Calculated properties

non-crystalline InGaZnO₄, Ga atom (bonded to 4 O; 3.67 Å from the defect) at interstitial H (charge -1; as H on metal; nearest metals Zn at 1.7 Å, Zn at 1.8 Å, Ga at 3.0 Å, Ga at 3.0 Å and Zn at 3.2 Å) by LAK on r2SCAN geometries (remark: such values missed their lab check; a learned potential made the glass; usually not the lowest form at this charge) -> ⁷¹Ga quadrupolar coupling constant C_Q -11.9 MHz